Simulation summary

r2SCAN+rVV10 run on CsRb2Na15As6 [P31m, #157] (remark: doubtful: the gap is so narrow that the bands may be inverted) finished: mean electron mass = 0.09 m_e
PBEsol run on Cr2Hf2C3(001) [C2/m, #12], d_slab = 9.7 Å finished: surface energy = 2.45 J/m2
r2SCAN run on Cd2Zn2SSe3 [P3m1, #156], neutral H interstitial defect, 32-atom supercell, referenced to the pure elements finished: defect formation energy = 2.35 eV
r2SCAN+D3(BJ) run on In3SbTe6 [P21/m, #11], Pb-on-Sb substitution, 1-in-4 replacement finished: substitution energy = -0.67 eV
LDA run on RbAg3Te2 [P-3m1, #164], neutral Ag vacancy, 36-atom supercell, referenced to the pure elements (remark: doubtful: it includes the strain energy of another functional's geometry) finished: defect formation energy = 1.13 eV
HSE06 run on Ni2SeTe2 [P-1] (remark: doubtful: it includes the strain energy of another functional's geometry) finished: energy of formation = -0.16 eV/atom
evGW0@r2SCAN run on WMo3S4Te4 [Pmm2, #25] finished: theoretical widest gap near the Fermi level = 1.157 eV, theoretical gap between filled and empty levels = 1.157 eV
HSE06 run on Cs4AuHCl2 [P2/m, #10], Te-on-Cl substitution (site 1 of 2), 1-in-8 replacement finished: lattice constant a = 8.760 Å, lattice constant b = 5.021 Å, lattice constant c = 8.585 Å, mean distance from the doped site to its 6 nearest neighbours = 3.859 Å, change in volume per atom = 1.884 %
rev-vdW-DF2 run on Ta6Mo [R-3m], Nb substituting for Ta (next to 3 Mo and 11 Ta), 1 in 24 finished: density of states within about 0.4 eV of the Fermi level = 1.185 states/eV per atom
mBJ run on BaVAsO6 [P312, #149], neutral Li interstitial defect, cell size N_atoms = 27 finished: net spin moment of the cell = 1 μB, largest spin moment on one atom = 0.325 μB
r2SCAN+SOC run on TiTaMo2 [P4/mmm, #123], neutral Ta vacancy, cell size N_atoms = 32 finished: density of states within about 0.4 eV of the Fermi level = 0.975 states/eV per atom
LDA run on Ca2SnTe3(11-20) [P-3m1, #164], d_slab = 6.7 Å finished: ionization energy = 4.20 eV